Calculated properties

Task: estimate the r2SCAN meta-GGA result for ordered In0.5Ga0.5Sb0.5P0.5 in No. 160.
Answer: volume 27.2 Å³ per atom

Task: estimate the PBE+D3(BJ) result for the neutral point defect V_Cl (2-fold site) in HfCl4 in No. 2 (30 atoms per supercell).
Answer: average displacement of first-nearest-neighbor atoms away from the defect site -0.043 angstrom and largest host-atom relaxation distance 0.775 angstrom